We ran rev-vdW-DF2 on the band of the symmetric C-H stretch of CH3 bonded to Al (one mode per cell) at the reacting site after the step O-H* + O-AlMe2* → (O)2AlMe* + CH4 (earlier: AlMe3 monomer binds at O-H and loses Me as CH4) on a-InGaZnO<sub>4</sub> with 6.9 surface OH sites per nm² (slab model with a cell area of 1.2 nm²) (remark: not checked against measurements; one small patch, and a learned potential made the glass; the product may have lower forms) and found that its absolute IR intensity A per cell (E-field perpendicular to the surface) is 2.0 km/mol. We ran r²SCAN+rVV10 on the band of the scissor of CH2 bonded to N and Ru (mixed with the umbrella of CH3 bonded to N; one mode per cell) at the reacting site after the step NMe2* → MeN=CH2* + H* (earlier: NMe2 is adsorbed alone) on adsorbate-free Ru(0001) (slab model with a cell area of 1.0 nm²) (remark: not checked against measurements; the product may have lower forms) and found that its absolute IR intensity A per cell (E-field perpendicular to the surface) is 1.8 km/mol. When the band of the antisymmetric deformation of CH3 bonded to Al (8 modes per cell) at the reacting site after the step O-SiMe3* + Al2Me6 → O-Al2Me5* + SiMe4 (earlier: SiMe3(NMe2) binds at O-H and loses NMe2 as HNMe2) on OH-terminated α-cristobalite SiO<sub>2</sub>(101) with 4.9 single Si-OH groups per nm² (slab model with a cell area of 1.6 nm²) is calculated with r²SCAN+rVV10 (remark: not checked against measurements; the product may have lower forms), the absolute IR intensity A per cell (E-field perpendicular to the surface) is 7.0 km/mol. We ran r²SCAN+rVV10 on the band of the torsion of SH bonded to Ge (one mode per cell) at the reacting site after the step S-H* + SiMe3(NMe2) → S-SiMe3* + HNMe2 on Ge(100)-(2×1), with one SH and one H on each dimer, and every SH on the same side of the row (1.3 nm² cell) (remark: not checked against measurements; the product may have lower forms) and found that its absolute IR intensity A per cell (E-field perpendicular to the surface) is 1.3 km/mol. We ran rev-vdW-DF2 on the band of the wag of NH2 bonded to Si (4 modes per cell) at the reacting site before the step N-H* + MoO2Cl2 → N-MoO2Cl* + HCl on Si(100)-(2×1), with one NH2 and one H on each dimer, and every NH2 on the same side of the row (1.2 nm² cell) (remark: not checked against measurements) and found that its absolute IR intensity A per cell (E-field perpendicular to the surface) is 190 km/mol. We ran r²SCAN+rVV10 on the band of the rock of CH3 bonded to Si (the higher in wavenumber of 2 such; 3 modes per cell) at the reacting site after the step O-H* + SiMe3(NMe2) → O-SiMe3* + HNMe2 on hydroxylated m-HfO<sub>2</sub>(-111) with 2.3 terminal and 2.3 bridging OH groups per nm² (slab model with a cell area of 1.3 nm²) (remark: not checked against measurements; the product may have lower forms) and found that its absolute IR intensity A per cell (E-field perpendicular to the surface) is 0.5 km/mol. When the band of the Si-N stretch of NH2 bonded to Si (2 modes per cell) at the reacting site before the step N-HfCl(NH2)2* + NH3 → N-Hf(NH2)3* + HCl (earlier: HfCl4 binds at N-H and loses Cl as HCl, then NH3 replaces the grafted group's Cl with NH2, releasing HCl (twice)) on β-Si<sub>3</sub>N<sub>4</sub>(0001) functionalized with NH<sub>2</sub> at 6.0/nm² and NH at 6.0/nm² (slab model with a cell area of 1.5 nm²) is calculated with GGA-PBEsol (remark: not checked against measurements; less sure, as it couples to atoms that were held; rough, from few k-points), the I<sub>IR</sub> per cell (in-plane, x + y) is 71 km/mol. We ran GGA-PBEsol on the band of the antisymmetric deformation of CH3 bonded to O (2 modes per cell) at the reacting site before the step OMe* + H* → MeOH (earlier: MeOH dissociates at a bond to H) on adsorbate-free Mo(110) (slab model with a cell area of 1.1 nm²) (remark: not checked against measurements) and found that its absolute IR intensity A per cell (E-field perpendicular to the surface) is 0.2 km/mol. When the band of the rock of CH3 bonded to Si (the 2nd highest in wavenumber of 3 such; 2 modes per cell) at the reacting site before the step O-SiMe3* + ZnEt2 → O-ZnEt* + SiMe3Et (earlier: SiMe3(NMe2) binds at O-H and loses NMe2 as HNMe2) on hydroxyl-terminated α-Al<sub>2</sub>O<sub>3</sub>(0001) (15.3 μ-OH/nm²) (slab model with a cell area of 1.4 nm²) is calculated with r²SCAN+rVV10 (remark: not checked against measurements), the absolute IR intensity A per cell (E-field perpendicular to the surface) is 1.0 km/mol. We ran rev-vdW-DF2 on the band of the symmetric Rh-C stretch of CH bonded to two C and Rh (mixed with the skeletal bend at CH bonded to two C and Rh; 2 modes per cell) at the reacting site before the step C5H5* + H* → CpH (earlier: CpH dissociates at a bond to H) on adsorbate-free Rh(111) (slab model with a cell area of 1.0 nm²) (remark: not checked against measurements) and found that its absolute IR intensity A per cell (E-field perpendicular to the surface) is 0.9 km/mol. When the band of the antisymmetric N-C stretch of CH3 bonded to N (mixed with the rock of CH3 bonded to N; the lower in wavenumber of 2 such; one mode per cell) at the reacting site after the step SiMe3* → SiMe2* + Me* (earlier: SiMe3(NMe2) dissociates at its bond to NMe2) on adsorbate-free Ir(111) (slab model with a cell area of 1.0 nm²) is calculated with r²SCAN+rVV10 (remark: not checked against measurements; the product may have lower forms), the absolute IR intensity A per cell (E-field perpendicular to the surface) is 0.0 km/mol.